{"formula": "tetragonal TaVW4", "sg": "P4/mmm, tetragonal", "xc": "HSE12+SOC", "density of states within about 0.2 eV of the Fermi level [states/eV per atom]": 0.355}
{"formula": "tetragonal Sr8Ag(001) surface", "sg": "I4/mmm, tetragonal", "case": "4.4 Å thick film", "xc": "HISS", "remark": "doubtful", "density of states within about 0.2 eV of the Fermi level [states/eV per atom]": 1.005}
{"formula": "rhombohedral MnFe4", "sg": "R-3m, rhombohedral", "xc": "LDA (VWN)", "density of states within about 0.2 eV of the Fermi level [states/eV per atom]": 1.203, "spin polarisation near the Fermi level [%]": 45.03, "largest spin moment on one atom [μB]": 1.985}
{"formula": "LaPt", "case": "film with its surfaces parallel to the (110) planes, around 13 angstroms thick, outermost lanthanum swapped out for gadolinium", "xc": "HSE06 hybrid DFT", "density of states within about 0.2 eV of the Fermi level [states/eV per atom]": 0.452, "spin polarisation near the Fermi level [%]": 2.48, "largest spin moment on one atom [μB]": 7.061}
{"formula": "hexagonal Nb2GaN(10-10) surface", "sg": "P6_3/mmc, hexagonal", "case": "10.8 Å thick film", "xc": "HSE06 hybrid DFT", "density of states within about 0.2 eV of the Fermi level [states/eV per atom]": 0.379}
{"formula": "orthorhombic Ti2Sn(001) surface", "sg": "Pnma, orthorhombic", "case": "4.3 Å thick film", "xc": "r2SCAN meta-GGA", "density of states within about 0.2 eV of the Fermi level [states/eV per atom]": 1.095}
{"formula": "rhombohedral Au(0001) surface", "sg": "R-3m, rhombohedral", "case": "7.1 Å thick film", "xc": "HSE06 hybrid DFT", "density of states within about 0.2 eV of the Fermi level [states/eV per atom]": 0.252}
{"formula": "RuB", "sg": "Immm", "case": "(010) surface, 12.3 Å film", "xc": "vdW-DF3-opt2", "density of states within about 0.2 eV of the Fermi level [states/eV per atom]": 0.502}
{"formula": "Hf2In5", "case": "film with its surfaces parallel to the (100) planes, around 10 angstroms thick, outermost indium swapped out for thallium", "xc": "DFT (PBEsol)", "density of states within about 0.2 eV of the Fermi level [states/eV per atom]": 0.736}
{"formula": "tetragonal FeRhCu2(100) surface", "sg": "I-4m2, tetragonal", "case": "7.3 Å thick film", "xc": "DFT (PBEsol)", "density of states within about 0.2 eV of the Fermi level [states/eV per atom]": 0.862, "spin polarisation near the Fermi level [%]": -40.60, "largest spin moment on one atom [μB]": 3.122}
{"formula": "tetragonal CrFe2Rh(100) surface", "sg": "I4/mmm, tetragonal", "case": "3.6 Å thick film", "xc": "BLYP+SOC", "density of states within about 0.2 eV of the Fermi level [states/eV per atom]": 1.662, "largest spin moment on one atom [μB]": 2.025, "largest orbital moment on one atom, in size [μB]": 0.037}
{"formula": "SrSn5", "sg": "Immm", "xc": "DFT-LDA", "density of states within about 0.2 eV of the Fermi level [states/eV per atom]": 0.479}
{"formula": "cubic ScNiSn", "sg": "F-43m, cubic", "xc": "DFT-LDA", "density of states within about 0.2 eV of the Fermi level [states/eV per atom]": 1.068, "mean Fermi velocity [10⁵ m/s]": 2.794}
{"formula": "tetragonal Co2NiAl5(100) surface", "sg": "I4mm, tetragonal", "case": "7.9 Å thick film", "xc": "HSE06 hybrid DFT", "density of states within about 0.2 eV of the Fermi level [states/eV per atom]": 0.315}
{"formula": "hexagonal MnGe(10-11) surface", "sg": "P6/mmm, hexagonal", "case": "10.8 Å thick film", "xc": "r2SCAN meta-GGA", "density of states within about 0.2 eV of the Fermi level [states/eV per atom]": 0.465, "spin polarisation near the Fermi level [%]": -3.11, "largest spin moment on one atom [μB]": 3.712}
{"formula": "MoRh2Al", "sg": "P4/mmm", "case": "(110) surface, 6.0 Å film", "xc": "r2SCAN meta-GGA", "density of states within about 0.2 eV of the Fermi level [states/eV per atom]": 0.834}
{"formula": "TiHg", "case": "(101) film, about 14 Å thick, with Pd for the outermost Hg", "xc": "r2SCAN meta-GGA", "density of states within about 0.2 eV of the Fermi level [states/eV per atom]": 0.653, "spin polarisation near the Fermi level [%]": 20.39, "largest spin moment on one atom [μB]": 1.275}
{"formula": "Mg5La2Y", "sg": "I4/mmm", "case": "(110) surface, 7.7 Å film", "xc": "r2SCAN meta-GGA", "density of states within about 0.2 eV of the Fermi level [states/eV per atom]": 1.104}
{"formula": "tetragonal Hf2Ge(101) surface", "sg": "I4/mcm, tetragonal", "case": "10.2 Å thick film", "xc": "DFT-LDA", "density of states within about 0.2 eV of the Fermi level [states/eV per atom]": 0.684}
{"formula": "monoclinic Y2CoSi2", "sg": "C2/m, monoclinic", "xc": "HSE12", "density of states within about 0.2 eV of the Fermi level [states/eV per atom]": 0.298, "spin polarisation near the Fermi level [%]": -33.14, "largest spin moment on one atom [μB]": 1.883}
{"formula": "orthorhombic Mo6Ag", "sg": "Fmmm, orthorhombic", "xc": "DFT (PBEsol)", "density of states within about 0.2 eV of the Fermi level [states/eV per atom]": 0.614}
{"formula": "tetragonal CaIr2SiGe(100) surface", "sg": "P4/nmm, tetragonal", "case": "6.2 Å thick film", "xc": "DFT (PBEsol)", "density of states within about 0.2 eV of the Fermi level [states/eV per atom]": 0.499}
{"formula": "rhombohedral GeSb2Se2Te2", "sg": "R-3m, rhombohedral", "xc": "DFT (PBEsol)", "density of states within about 0.2 eV of the Fermi level [states/eV per atom]": 0.118}
{"formula": "tetragonal Ti2Ag3(100) surface", "sg": "P4/nmm, tetragonal", "case": "5.0 Å thick film", "xc": "r2SCAN meta-GGA", "remark": "doubtful", "density of states within about 0.2 eV of the Fermi level [states/eV per atom]": 0.639, "spin polarisation near the Fermi level [%]": 9.49, "largest spin moment on one atom [μB]": 1.460}